{"formula": "rhombohedral InCd2N", "sg": "R-3m", "xc": "SevenNet-l3i5 (machine-learned potential)", "bulk modulus K [GPa]": 56}
{"formula": "monoclinic Zn2HgSSe2", "sg": "Cm", "xc": "Stillinger-Weber (force field)", "bulk modulus K [GPa]": 69}
{"formula": "SrAgSi", "sg": "P63/mmc", "xc": "PET-MAD-S 1.6 (machine-learned potential)", "bulk modulus K [GPa]": 55}
{"formula": "AgGa4AlS8", "sg": "P-42m", "xc": "DFT (PBEsol)", "bulk modulus K [GPa]": 43}